H interstitial in an amorphous Ga-Zn mixed oxide (Ga:Zn = 1:2 by moles of metal), 156-atom sample no. 1, Fermi level at the conduction band minimum, against ½H2 by DD-PBE0 (remark: a learned potential made the glass; not checked against measurements) => formation energy E^f[X^q] of the lowest-energy site, q = +1 0.05 eV